Calculated properties

formula, space group, case, theory, remark, result
Hf₆InBi, Pm3̄, -, PET-MAD-S 1.6 (machine-learned potential), -, shear modulus (Hill average) 44.05 GPa; Young's modulus (Hill average) 115.5 GPa; elastic constant C11 195.2 GPa; elastic constant C12 54.89 GPa; elastic constant C44 31.96 GPa; Poisson's ratio (Hill average) 0.311
SrRhCl₆, R3̄m, -, SevenNet-0 (machine-learned potential), -, shear modulus (Hill average) 5.50 GPa; Young's modulus (Hill average) 14.55 GPa; elastic constant C11 13.95 GPa; elastic constant C12 6.81 GPa; elastic constant C13 15.00 GPa; elastic constant C33 57.41 GPa
BaPbCl₄, P4/mmm, -, PET-MAD-S 1.6 (machine-learned potential), -, shear modulus (Hill average) 11.97 GPa; Young's modulus (Hill average) 32.46 GPa; elastic constant C11 54.54 GPa; elastic constant C12 33.91 GPa; elastic constant C13 24.12 GPa; elastic constant C33 64.98 GPa
Ir₅Ni₃, I4̄m2, -, MACE-MPA-0 (machine-learned potential), -, shear modulus (Hill average) 134.0 GPa; Young's modulus (Hill average) 351.8 GPa; elastic constant C11 442.3 GPa; elastic constant C12 247.0 GPa; elastic constant C13 244.6 GPa; elastic constant C33 463.2 GPa
TiMo₂S₂Se₄, P3m1, at 0.5 GPa, r2SCAN+rVV10, -, shear modulus (Hill average) 33.91 GPa; Young's modulus (Hill average) 82.60 GPa; elastic constant C11 155.7 GPa; elastic constant C12 18.42 GPa; elastic constant C13 25.30 GPa; elastic constant C33 48.75 GPa
YAgO₂, R3̄m, -, LDA, -, shear modulus (Hill average) 30.77 GPa; Young's modulus (Hill average) 85.24 GPa; elastic constant C11 179.5 GPa; elastic constant C12 68.29 GPa; elastic constant C13 91.03 GPa
Sc₂In₃AlN₆, P3m1, -, PBEsol, -, shear modulus (Hill average) 120.5 GPa; Young's modulus (Hill average) 301.4 GPa; elastic constant C11 377.7 GPa; elastic constant C12 127.0 GPa; elastic constant C13 99.40 GPa
Ru₂Co₂Ni₅, C2/m, -, MACE-MPA-0 (machine-learned potential), -, shear modulus (Hill average) 109.5 GPa; Young's modulus (Hill average) 281.8 GPa; Poisson's ratio (Hill average) 0.286; longitudinal speed of sound in a polycrystal 6.152 km/s; transverse speed of sound in a polycrystal 3.367 km/s; elastic Debye temperature 492.1 K
BaLu2O4, Fd-3m, -, MACE-MPA-0 (machine-learned potential), -, shear modulus (Hill average) 33.04 GPa; Young's modulus (Hill average) 89.75 GPa; elastic constant C11 132.0 GPa; elastic constant C12 92.05 GPa; elastic constant C44 46.33 GPa; Poisson's ratio (Hill average) 0.358
Ba₃SrW₂O₆F₈, P1, -, PET-OMat-S (machine-learned potential), -, shear modulus (Hill average) 24.22 GPa; Young's modulus (Hill average) 63.14 GPa; Poisson's ratio (Hill average) 0.303; longitudinal speed of sound in a polycrystal 3.870 km/s; transverse speed of sound in a polycrystal 2.056 km/s; elastic Debye temperature 270.5 K
CoCuAl, Imma, -, EAM (force field), -, shear modulus (Hill average) 46.27 GPa; Young's modulus (Hill average) 123.0 GPa; Poisson's ratio (Hill average) 0.330; longitudinal speed of sound in a polycrystal 5.500 km/s; transverse speed of sound in a polycrystal 2.773 km/s; elastic Debye temperature 386.4 K
Mg₃Zn₃Se₅Te, P3m1, -, SevenNet-0 (machine-learned potential), -, shear modulus (Hill average) 17.30 GPa; Young's modulus (Hill average) 46.24 GPa; elastic constant C11 71.25 GPa; elastic constant C12 38.08 GPa; elastic constant C13 31.01 GPa; elastic constant C33 82.37 GPa
AgGaSe₂ (silver selenogallate), P4₂/m, -, PBEsol, -, shear modulus (Hill average) 3.37 GPa; Young's modulus (Hill average) 8.92 GPa; elastic constant C11 12.79 GPa; elastic constant C12 2.16 GPa; elastic constant C13 3.55 GPa
Na₂BeGeP₂, P3m1, -, N12, -, shear modulus (Hill average) 26.33 GPa; Young's modulus (Hill average) 66.60 GPa; elastic constant C11 143.9 GPa; elastic constant C12 31.82 GPa; elastic constant C13 11.65 GPa
Hf₂TiPd₄Bi₄, Pm, -, PET-OMAD-S (machine-learned potential), -, shear modulus (Hill average) 27.53 GPa; Young's modulus (Hill average) 73.90 GPa; Poisson's ratio (Hill average) 0.342; longitudinal speed of sound in a polycrystal 3.115 km/s; transverse speed of sound in a polycrystal 1.527 km/s; elastic Debye temperature 184.2 K
Ni₂AuCuIn₈, P422, -, r²SCAN, doubtful, shear modulus (Hill average) 12.49 GPa; Young's modulus (Hill average) 35.70 GPa; elastic constant C44 2.30 GPa; Poisson's ratio (Hill average) 0.429
Pd₆CoAl₂, Fmmm, -, MACE-MPA-0 (machine-learned potential), not the ground state, shear modulus (Hill average) 51.34 GPa; Young's modulus (Hill average) 138.5 GPa; Poisson's ratio (Hill average) 0.349; longitudinal speed of sound in a polycrystal 4.827 km/s; transverse speed of sound in a polycrystal 2.325 km/s; elastic Debye temperature 318.4 K
Sr₂CN₂Cl₂, P3̄m1, -, PET-MAD-S 1.6 (machine-learned potential), -, shear modulus (Hill average) 9.98 GPa; Young's modulus (Hill average) 26.06 GPa; elastic constant C11 57.06 GPa; elastic constant C12 19.70 GPa; elastic constant C13 15.84 GPa; elastic constant C33 18.83 GPa
Mg3Y3PtAuAl, P-6, -, MACE-MPA-0 (machine-learned potential), -, shear modulus (Hill average) 25.75 GPa; Young's modulus (Hill average) 68.20 GPa; elastic constant C11 97.73 GPa; elastic constant C12 35.23 GPa; elastic constant C13 60.80 GPa; elastic constant C33 72.67 GPa
RbKGeF6, P312, -, PBEsol, -, shear modulus (Hill average) 8.11 GPa; Young's modulus (Hill average) 21.36 GPa; elastic constant C11 43.52 GPa; elastic constant C12 28.07 GPa; elastic constant C13 10.85 GPa
TaNb₅C₃Te₆, Cm, on the lattice of TaNb5C3Se6, r2SCAN+D3(BJ), "doubtful: a control may not isolate what it is meant to, or may not be quite as described", shear modulus (Hill average) 78.26 GPa; Young's modulus (Hill average) 201.5 GPa
ScZrP2, P4/mmm, -, PET-OMAD-S (machine-learned potential), -, shear modulus (Hill average) 67.45 GPa; Young's modulus (Hill average) 170.7 GPa; elastic constant C11 203.2 GPa; elastic constant C12 127.1 GPa; elastic constant C13 31.39 GPa; elastic constant C33 307.2 GPa
HfTaAl, P6₃/mmc, -, HSE06, -, shear modulus (Hill average) 87.92 GPa; Young's modulus (Hill average) 221.2 GPa; elastic constant C11 281.0 GPa; elastic constant C12 116.8 GPa; elastic constant C13 57.81 GPa; elastic constant C33 344.9 GPa
Co₅Pd₂Ni₅, C2/m, -, EAM (force field), -, shear modulus (Hill average) 62.17 GPa; Young's modulus (Hill average) 166.0 GPa; Poisson's ratio (Hill average) 0.335; longitudinal speed of sound in a polycrystal 5.158 km/s; transverse speed of sound in a polycrystal 2.569 km/s; elastic Debye temperature 377.3 K
Ti₃Mo₄, I4/mmm, -, EAM (force field), -, shear modulus (Hill average) 86.05 GPa; Young's modulus (Hill average) 223.6 GPa; elastic constant C11 299.8 GPa; elastic constant C12 141.9 GPa; elastic constant C13 140.5 GPa; elastic constant C33 238.5 GPa
Rb₂LiMnH₆, P3̄m1, -, LDA, -, shear modulus (Hill average) 11.62 GPa; Young's modulus (Hill average) 29.26 GPa; elastic constant C11 42.51 GPa; elastic constant C12 15.23 GPa; elastic constant C13 -0.25 GPa; elastic constant C33 68.39 GPa
Ga₂B₂As₃Sb, P3m1, -, PET-OMat-S (machine-learned potential), -, shear modulus (Hill average) 30.23 GPa; Young's modulus (Hill average) 79.64 GPa; elastic constant C11 105.8 GPa; elastic constant C12 40.19 GPa; elastic constant C13 56.79 GPa; elastic constant C33 153.3 GPa
In₄GaSb₄As, I4̄m2, -, MACE-MPA-0 (machine-learned potential), -, shear modulus (Hill average) 19.43 GPa; Young's modulus (Hill average) 50.90 GPa; elastic constant C11 76.78 GPa; elastic constant C12 20.23 GPa; elastic constant C13 37.02 GPa; elastic constant C33 59.60 GPa
cubic sodium metatantalate, Pm3̄m, -, LDA, -, shear modulus (Hill average) 122.3 GPa; Young's modulus (Hill average) 309.9 GPa; elastic constant C11 511.0 GPa; elastic constant C12 77.75 GPa; elastic constant C44 81.72 GPa
La₃CuZn₂CdSi₂, Amm2, -, PET-MAD-S 1.6 (machine-learned potential), -, shear modulus (Hill average) 21.75 GPa; Young's modulus (Hill average) 58.46 GPa; Poisson's ratio (Hill average) 0.344; longitudinal speed of sound in a polycrystal 3.776 km/s; transverse speed of sound in a polycrystal 1.842 km/s; elastic Debye temperature 218.4 K
TaRuCoCu, Pmmm, -, MACE-MPA-0 (machine-learned potential), -, shear modulus (Hill average) 91.60 GPa; Young's modulus (Hill average) 244.6 GPa; Poisson's ratio (Hill average) 0.335; longitudinal speed of sound in a polycrystal 5.426 km/s; transverse speed of sound in a polycrystal 2.703 km/s; elastic Debye temperature 380.2 K
Ni₂CuAl₄, I4/mmm, -, PET-OMat-S (machine-learned potential), -, shear modulus (Hill average) 29.26 GPa; Young's modulus (Hill average) 80.37 GPa; elastic constant C11 136.4 GPa; elastic constant C12 85.70 GPa; elastic constant C13 90.99 GPa; elastic constant C33 145.0 GPa